DFT results

an O dangling bond (backed by one Si) with added H near the interface of SiO2 on Si(001) (model 4), 3.1 Å into the amorphous SiO2 from interface 2
functional: HSE
remark: one site in one model; shallow levels aren't counted; a lower structure may be missing
thermodynamically stable charge state across the entire band gap of Si: 0.00 e